DFT results

crystal, symmetry, case, functional, remark, result
BN, F-43m, "vanadium (V, which isn't a vacancy) on B's site, charge +2, atom: B with 4 N at 1.53 to 1.59 Å, 2.6 Å from the defect", HSE06 ΔSCF on r²SCAN geometries, "such values missed their lab check, which had only other elements", B 1s XPS chemical shift relative to the defect-free host 1.58 eV
4H-SiC(0001) with 1 ML of OH atop the surface Si atoms, -, "band of the O-H stretch of weakly hydrogen-bonded OH bonded to Hf and Si (one mode per cell) at the reacting site after the step O-H* + HfCl4 → O-HfCl3* + HCl, simulation cell of 1.0 nm²", GGA-PBEsol, an idealized termination; the product may have lower forms, avg. bond length (stretching bonds) 0.990 Å
adsorbate-free Cu(100) surface, -, "ordered monolayer of the sulfonic acid C4H10O3S (R-SO3H → RSO3* + ½ H2, R = butyl), areal density 4.51 nm⁻², 2-molecule supercell", r²SCAN+rVV10 on rev-vdW-DF2 geometries, not checked against measurements, "per-molecule reaction energy ΔEr (from the uncoated surface and gaseous reactant, ΔEr < 0 favorable) -1.98 eV; WF of the uncoated surface 4.65 eV"
cubic Y2O3, Ia-3, "Sb on Y's site, on the Y site with 6 O neighbours at a mean 2.28 Å, net spin 0 μB at charge -2 and 1 μB at charge -3", HISS, it has rearranged away from the named sites; one charge is never the lowest (negative U); the host itself traps this carrier about as well; this method missed its lab check, (2-/3-) charge transition level above the VBM 6.13 eV; (2-/3-) charge transition level below the CBM 0.29 eV
niobium diboride, No. 191, Ir interstitial, RPBE on r²SCAN geometries, not checked against measurements; it pushes an atom of B off its site, solution energy of Ir relative to bulk Ir 6.20 eV
Ruddlesden–Popper (RP) compound Ba4Hf3O10, -, "(001) film at +2% biaxial strain, space group Cmce, the ideal Ruddlesden-Popper cell's axes a ≤ b, single domain at 0 K and fixed strain", DFT-LDA, not checked against measurements; functionals give different space groups, lowest principal value of the static dielectric constant κ 22.2; intermediate principal static dielectric constant 59.0; ε_static (largest eigenvalue) 79.9
reaction ZrF4(g) + 4 SiH2I2(g) → ZrSi2(s) + 2 SiF2(g) + 4 H2(g) + 8 I(g), -, -, rev-vdW-DF2, "this method missed its lab check, putting depositions too far uphill", "electronic contribution to the reaction energy 16.11 eV; ΔrG at 200 °C, pi = 1 bar for every gas 11.51 eV; ΔrG at 300 °C, pi = 1 bar for every gas 10.58 eV; ΔrG at 400 °C, pi = 1 bar for every gas 9.65 eV"
"In-Ga-Zn oxide (amorphous, 2:1:3 metal atomic ratio)", -, "O atom (of a hydroxyl; neighbours In at 2.20 Å (which has 5 O), Zn at 2.26 Å (5 O), In at 2.40 Å (6 O); H at 1.005 Å; 1.0 Å from the defect) at interstitial H (charge +1; as a hydroxyl; nearest metals In at 2.5 Å, In at 2.6 Å, Ga at 2.6 Å, Zn at 2.7 Å and In at 2.7 Å)", HSE06 on r²SCAN geometries, "such values missed their lab check; a learned potential made the glass; the sign means little, as η is near 1", nuclear quadrupole coupling constant C_Q of ¹⁷O -3.49 MHz; quadrupolar asymmetry parameter ηQ 0.90
cassiterite (tin dioxide), -, "Zn on the Sn site next to F on the O site, ground-state configuration in each charge state", HSEsol, not checked against measurements, "lowest diagonal component of the elastic dipole tensor in its principal axes, for charge state -1 and a Fermi level at the valence band edge (positive if it swells the crystal) -0.7 eV; second-largest principal value of the elastic dipole tensor Pij at q = -1 with the Fermi level at the valence band edge (positive sign for expansion) 0.6 eV; largest eigenvalue of the defect force-dipole tensor at charge -1, with the Fermi level at the valence band edge (positive when the defect expands the lattice) 5.1 eV"
a-Ga-Zn-O (cation ratio Ga:Zn = 5:1), -, "O atom (bonded to 2 Ga and 1 Zn; 3.54 Å from the defect) at interstitial H (charge -1; as a hydroxyl; nearest metals Ga at 2.3 Å, Ga at 2.4 Å, Ga at 2.6 Å, Zn at 2.7 Å and Ga at 3.1 Å)", LAK on r²SCAN geometries, such values missed their lab check; a learned potential made the glass; metals trap two of the electrons, nuclear quadrupole coupling constant C_Q of ¹⁷O 4.28 MHz
Br-passivated 2×1 Si(100) surface with each dimer atom capped by a single Br, -, "one impact of a neutral 35 eV Ar atom, impinging along the normal 0.1 Å from the top atom (Br), path 0.10 Å from Br raised 2.1 Å above the top and 0.70 Å from Si at the top, 0 K substrate", r²SCAN molecular dynamics, "one trajectory, not a mean", "max. Ar depth relative to the highest host atom (positive below, negative above) -3.36 Å; nearest approach of the impinging particle to any bromine atom 1.46 Å; highest recoil energy among the slab's silicon atoms 11.31 eV; highest recoil energy among the slab's bromine atoms 22.33 eV"
zinc-blende aluminum phosphide, No. 216, "Bi on the P site, Δμi = 0 for all elements, relative to the elemental phases", HSE06 hybrid DFT, not checked against measurements, E_form (EF at midgap) 2.22 eV; thermodynamically stable charge state at EF = E_VBM + Eg/2 0.00 e; E_form at the VBM (q = +1) 2.00 eV; E_form at the VBM (q = 0) 2.22 eV
"dissociative electron ionisation of isolated VCl3(NiPr2) (products: VCl3, rearranged NiPr2⁺, 2 e⁻)", -, -, ωB97M-V//ωB97X-D3(BJ), not checked against measurements, 0 K thermochemical limit for the reaction 7.23 eV
O interstitial near the SiO2/4H-SiC(11-20) interface, -, "0.6 Å inward from interface 1 in amorphous SiO2, bonded to 2 Si at q = +2 and to 2 Si at q = -2, Fermi level at 4H-SiC VBM, chemical potentials from O2 molecules", r2SCAN meta-GGA, one site in one model; the defect moves or rebonds away from this site; not checked against measurements, ΔHf (q = +2) -2.86 eV; ΔHf (q = +1) -2.09 eV; ΔHf (q = 0) -1.64 eV
"SiF3-Si(SiH3)2GeH3/HF2⁻ etch reaction (SiGe cluster model, Si-Si bond breaking, aqueous)", -, "3 additional explicit water molecules, 1 M etchant, associative mechanism", ωB97M-V/SMD//B3LYP-D4, "this method missed its lab check; in ωB97M-V/SMD it lies below a neighboring minimum, so is no barrier from that side", free energy of the H-transfer transition state TS4 relative to the isolated reactants at 25 °C -10.1 kJ mol⁻¹
clean β-Ga2O3(010) surface, -, "Cl atom (in AlCl2; bonded to Al) of reacted AlCl3 (split into AlCl2 (on Ga and O) and Cl (on Ga)), areal coverage of 0.73 per square nanometer", PBEsol ΔSCF on r²SCAN+rVV10 geometries, "not checked against measurements; the surface is metastable, as it has a lower form; other products may be lower", Cl 2p3/2 core-level shift (CLS) from the line of Cl bound to Al in gas-phase AlCl3 -1.46 eV
wurtzite GaN, P63mc, "Cd on Ga's site next to Sc on Ga's site, charge 0, spin 1/2, about Cs symmetry, nucleus: Sc with 4 N at 2.04 to 2.07 Å, part of the defect, 5.2 Å from the atom with the most spin", HSE06 hybrid DFT, transition-metal guests' couplings missed their lab check, ⁴⁵Sc hyperfine tensor eigenvalue closest to zero 4.66 MHz; middle-magnitude principal ⁴⁵Sc HFCC 4.98 MHz; largest-magnitude principal ⁴⁵Sc HFCC 10.5 MHz; ⁴⁵Sc hyperfine A_iso (core-polarization term) -0.62 MHz
zero-bias junction of w-Al0.67Sc0.33N(0001) with Ti-terminated TiN(111) on both sides, -, "8 cation planes thick, ordered alloy with zigzag chains of the rarer cation, rock-salt TiN strained to fit the film, single domain, with Mg in place of all the outermost cations at its top interface, polarized away from the top interface", TASK on r²SCAN+rVV10 geometries, not checked against measurements; the electrode is strained by up to 5.6%, n-type Schottky barrier shift at the top interface with respect to the stoichiometric case 1.01 eV
α-cristobalite SiO2(101) with 4.9 single silanols per nm², -, "band of the umbrella of CH3 bonded to Hf (one mode per cell) at the reacting site after the step O-H* + Hf(MeCp)2Me(OMe) → O-Hf(MeCp)Me(OMe)* + MeCpH, 1.6 nm² cell", rev-vdW-DF2, not checked against measurements; the product may have lower forms, IR intensity per cell with the field normal to the surface 2.1 km/mol
CH3CH2I* → CH3CHI* + H* on Mo(110) already carrying 5.3 × 10¹⁴ I adatoms/cm², -, A = 1.12 nm², rev-vdW-DF2, "the barrier may be too high, as the path starts above the reactants' lowest state; the layer rearranges into a higher form than its reference, and a lower one may exist", "dTS(C-H), breaking bond 1.49 Å; rigid-slab imaginary frequency at the first-order saddle point, given as a positive number 1097 cm⁻¹; q_ads(TS), net Bader charge -0.36 e; ΔE_ZPE‡ for the forward reaction -0.19 eV"
clean p(2×2)-reconstructed Si0.5Ge0.5(100) surface with asymmetric dimers, -, "N atom (in C6H18N3Sn; bonded to 2 C and Sn; one of 2 alike) of reacted Sn(NMe2)4 (split into C6H18N3Sn (on Ge and Si) and C2H6N (on Si)), areal coverage of 0.82 per square nanometer", r²SCAN+rVV10, one random arrangement of the alloy; other products may be lower, shortest N-C bond distance 1.44 Å; maximum N–C bond length 1.45 Å; nitrogen–tin bond length 2.03 Å; height h above the top non-H atom of the adsorbate-free slab 2.4 Å
wurtzite ZnO, P63mc, "Au on Zn's site, net spin 1 μB at charge 0 and 0 μB at charge -1", HSE06 hybrid DFT, such values missed their lab check, "reorganization energy in charge state 0, from the optimized geometry of charge state -1 0.77 eV; Huang–Rhys factor for lattice relaxation after the charge-state change -1 → 0, evaluated in charge state 0 29; ħΩ (charge 0, 0/-1 configuration coordinate) 22 meV; reorganization energy in charge state -1, from the optimized geometry of charge state 0 0.90 eV; Huang–Rhys factor for lattice relaxation after the charge-state change 0 → -1, evaluated in charge state -1 41; ħΩ (charge -1, 0/-1 configuration coordinate) 18 meV"
O_i near the a-Al2O3/a-In3GaZn2O8 interface, -, "3.6 Å into the amorphous Al2O3 from interface 1, bonded to 1 Al + 1 In + 1 O at charge +1, bonded to 3 Al at charge -2", TASK, one site in one model; one charge is only metastable; the glass itself may hold the carrier; its depth differs with its charge; the same calculation in HSE06 missed its lab check, +1/0 trap level above the valence band edge of amorphous In3GaZn2O8 -0.26 eV
Langmuir–Hinshelwood step Al(CH3CH(CH2)CH3)2* + RuF5* → Al(CH3CH(CH2)CH3)2F* + RuF4* on the Al-terminated RuAl(100) slab, -, -, rev-vdW-DF2, this method puts whole depositions too far uphill, reaction energy at infinite separation of the adsorbed species -2.59 eV
a-In-Ga-O (cation ratio In:Ga = 2:1), -, "O atom (bonded to 2 In and 2 Ga; 3.93 Å from the defect) at interstitial H (charge -1; as a hydroxyl; nearest metals Ga at 2.3 Å, Ga at 2.4 Å, In at 2.6 Å, In at 2.8 Å and Ga at 3.0 Å)", HSE06 on r²SCAN geometries, "such values missed their lab check; a learned potential made the glass; it may ionize in a larger cell; metals trap two of the electrons, and in HSE06 such forms are almost never as stable as charge +1; includes a lasting rearrangement of the glass; the sign means little, as η is near 1", nuclear quadrupole coupling constant C_Q of ¹⁷O -1.94 MHz
A-type lanthanum oxide, -, "vanadium on the La site, total magnetic moment 2 μB for q = 0 and 3 μB for q = -1", DD-r²SCAN, "one vibration describes it poorly; from an extrapolated curve; such barriers missed their lab check, and real ones can be far lower", "classical electron capture barrier at charge 0 from the configuration coordinate diagram 0.04 eV; nonradiative electron capture barrier in the Marcus approximation, charge state 0 before capture 0.06 eV"
amorphous ZrO2 on amorphous Al2O3, -, O atom (bonded to 3 Zr at 2.04 to 2.09 Å; 2.3 Å from the defect's centre; 4.2 Å into the amorphous ZrO2 from the interface) at interstitial H (charge -1; 2.0 Å into the amorphous ZrO2 from the interface) in a stack, HSE06 hybrid DFT, one small model of the interface, IAO atomic charge of oxygen in the electronic ground state -0.75 e
Co-for-Sc substitution at the coincidence-site-lattice interface of Al3Sc(111) with O-terminated α-quartz SiO2(0001), -, "substitutional solute on the Sc sublattice at 2.9 Å from the interfacial plane, 0.87 nm² per solute, 3:4 supercell matching, rotation 30°, in-plane strain in SiO2 of 1.7% and 1.7%", r2SCAN meta-GGA, "not checked against measurements; an idealized interface, with no sites tried inside the SiO2; the partner has distorted; a lower structure may exist", "bulk-to-segregation-site energy difference for the solute, substitutional in bulk Al3Sc as reference (negative = exothermic segregation) -0.67 eV"
"breaking of the Si-O bond in a cluster model of SiO2, SiF3-OSi(OH)3, on reaction with OH⁻ in the aqueous phase", -, "with 1 more explicit water and 1 M etchant, adduct-forming associative path", ωB97M-V/SMD//B3LYP-D4, "this method missed its lab check; with so few waters the separated reactants lie too high, so the etchant seems too reactive", relative electronic energy of the product complex (separated reactants set to zero) -180.6 kJ mol⁻¹
product complex of the gas-phase abstraction Co(acac)2 + OH → Co(CH3C(O)CHC(CH2)O)(acac) + H2O, -, quintet; acac: acetylacetonate, r²SCAN-D4//ωB97X-D3(BJ), not checked against measurements, "H_rel (298 K, separated reactants as zero) -137.5 kJ mol⁻¹"
reaction Ti(N(CH3)2)3Cp(g) + N2H4(g) → TiN(s) + CpH(g) + HN(CH3)2(g) + 2 CH3NCH2(g) + 1/2 H2(g) + NH3(g), -, -, optB88-vdW//rev-vdW-DF2, "this method missed its lab check, putting depositions too far uphill", "electronic contribution to the reaction energy -0.07 eV; ΔrG at 200 °C, pi = 1 bar for every gas -2.97 eV; ΔrG at 300 °C, pi = 1 bar for every gas -3.50 eV; ΔrG at 400 °C, pi = 1 bar for every gas -4.01 eV"
one Co atom adsorbed on the Al(111) slab with an applied equibiaxial tensile strain of 3%, -, -, transition-state theory on RPBE, "not checked against measurements; the adatom is metastable, as it's lower once it enters or rearranges the surface; it's partly embedded in the top layer; the prefactor is assumed, and may be tenfold off; only a scale, as the barrier is under 3 kT", single-path rate of place exchange between adatom and surface atom at 25 °C 6.2e+12 s⁻¹; single-path rate of place exchange between adatom and surface atom at 100 °C 7.8e+12 s⁻¹; single-path rate of place exchange between adatom and surface atom at 250 °C 1.1e+13 s⁻¹; single-path rate of place exchange between adatom and surface atom at 400 °C 1.4e+13 s⁻¹